ωB97X-D3(BJ) predicts that the transition state of the gas-phase reaction Hf(CH3)2Cp2 + SiH3NHSiH3 → Hf(N(SiH3)2)(CH3)2Cp + CpH (singlet path; second reactant: a molecular model of an imide bridge; surface modeled: silicon nitride) has an interatomic distance R(H-C) of the incipient bond of 1.34 Å and a Mayer bond order of the forming H-C bond of 0.56.
HISS predicts that hydrogen interstitial close to the amorphous HfO2/amorphous In2O3 interface (5.4 Å into the amorphous HfO2 from interface 2, bonded to 1 O at charge +1, bonded to 2 Hf at charge -1, Fermi level at the VBM of amorphous In2O3, against H2 molecules) (remark: one site in one model; not checked against measurements) has a ΔH_f (q = +1) of -3.80 eV, a ΔH_f (q = 0) of 2.55 eV and a ΔH_f (q = -1) of 4.16 eV.
r2SCAN+rVV10 + transition-state theory with a kT/h prefactor predicts that a Si dangling bond (backed by three Si) near the interface of HfO2/SiO2 on Si(001) (0.6 Å into the Si from interface 4, the lower (001) face of Si against SiO2, total charge 0, reaction: Si• + HF → Si-F + H) (remark: one path at one site in one model; the released atom ends up bonded, not free; not checked against measurements) has a log10 of the backward rate constant in s⁻¹, including ZPE correction, at 125 °C of -3.7 and a log10 of the backward rate constant in s⁻¹, including ZPE correction, at 400 °C of 3.3.
LAK on r2SCAN geometries predicts that a Ga atom (bonded to 4 O and 1 H; to 6 O without the defect; 1.74 Å from the defect) at an O vacancy holding one H (charge -1; as H on metal; the missing O was bonded to 2 In, 1 Ga and 1 Zn; nearest metals Zn at 1.8 Å, In at 1.8 Å, Zn at 2.5 Å, In at 2.7 Å and In at 3.5 Å) in amorphous phase of In-Ga-Zn-O with 4:1:1 cation stoichiometry (remark: such values missed their lab check; a learned potential made the glass; it may ionize in a larger cell; metals trap two of the electrons, and in HSE06 such forms are almost never as stable as charge +1) has a ⁷¹Ga quadrupolar coupling constant C_Q of -18.2 MHz.
DFT (r2SCAN) predicts that an O atom (bonded to 3 Ga at 1.89 to 1.95 Å) in amorphous Ga2O3 (defect-free, quenched sample 2) (remark: such values missed their lab check; a learned potential made the glass) has a ¹⁷O QCC (C_Q) of 5.62 MHz and a quadrupole asymmetry parameter η of 0.05.
PBEsol on r2SCAN geometries predicts that Pb on Ru's site at the I2 stacking fault on (0001) in Ru (ruthenium) (P63/mmc, hexagonal) (remark: not checked against measurements; the reference site may not be converged) has a ΔE_seg (site adjacent to the fault plane, nearest position, negative = segregation favored) of -0.996 eV.
RPBE//rev-vdW-DF2 predicts that the reaction RuF5* + Si* → RuF4* + SiF* on Ru/Si-terminated CsCl-type RuSi(110) (remark: the barrier may be too low, as DFT didn't follow the whole path) has a reaction barrier referenced to the separately adsorbed reactants of 1.11 eV.
RPBE//rev-vdW-DF2 gives the reaction Mo((CH3)3CN)2(N(CH3)2)2(NH2)* → Mo((CH3)3CN)2(HN(CH3)2)(N(CH3)2)(NH)* on Mo/N-terminated β-Mo2N(001) (remark: the program warned about an electronic state; a much lower path may exist) a forward barrier E_a,fwd, referenced to the adsorbed reactant of 1.38 eV.
HSE06-D3(BJ)//r2SCAN+rVV10 gives the etch step *ZnF2 + HCl(g) → *ZnF2-Cl + H (on 1 F) (HCl splitting its H-Cl bond) on fluorinated wurtzite ZnO(0001), with 5.6 bridging F per nm² (1.08 nm² cell) (remark: not checked against measurements; other bonds change too; the polar slab has an unscreened field; the product isn't quite the equation's) an energy of reaction (infinitely separated reactants to product) of -1.21 eV.
DFT (LDA) predicts that Ga-substituted rutile TiO2 (8-f.u. supercell, 2 Ga_Ti, 1 oxygen vacancy) (lowest arrangement found, (110) film clamped to the lattice of MoO2, space group P1, the ideal rutile cell's axes a ≤ b, single domain at 0 K and fixed strain) (remark: the same calculation in r2SCAN+rVV10 missed its lab check; for one orientation of the dopants; the cell is polar, so this may be a frozen ferroelectric's response; r2SCAN+rVV10 missed a lab check of how strain shifts anatase's soft mode; undoped rutile TiO2 comes out much too soft) has an out-of-plane induced polarization at 1 MV/cm (softer sense) of 3.09 μC/cm2 and an energy-storage density W at 1 MV/cm normal to the film in the softer sense of 1.55 J/cm³.
HSE06 on r2SCAN geometries predicts that an O atom (neighbours Zn at 1.91 Å (which has 4 O), Zn at 1.97 Å (4 O), Ga at 2.00 Å (5 O), Zn at 2.35 Å (5 O); 2.4 Å from the defect) at interstitial H (charge 0; as H on metal; nearest metals Ga at 1.8 Å, Ga at 2.5 Å, Zn at 2.7 Å, Zn at 3.1 Å and Zn at 3.3 Å) in amorphous phase of In-Ga-Zn-O with 1:3:6 cation stoichiometry (remark: a learned potential made the glass; this form is never the stable one in HSE06) has a ¹⁷O isotropic hyperfine coupling constant of -14.6 MHz, a smallest-magnitude principal value of the ¹⁷O hyperfine tensor of 8.7 MHz, an intermediate-magnitude principal value of the ¹⁷O hyperfine tensor of 8.9 MHz and a principal ¹⁷O hyperfine coupling constant of largest magnitude of -61.6 MHz.
B3LYP-D4/C-PCM gives the first transition state in the aqueous cleavage of the Si-O bond of Si(OCH3)2(CH2OC(O)(CH2CH2CH3))-OCH3 by OH⁻ (3 further explicit waters, etchant at 1 mol/L, associative path; at this point: Si-O forms and H transfer) a distance between the central Si and the leaving O of 1.686 Å, an imaginary-mode frequency ν_i (magnitude) of 116 cm^-1, a silicon–oxygen separation along the forming bond of 2.272 Å and an angle between the forming bond and the leaving-group bond of 178 degrees.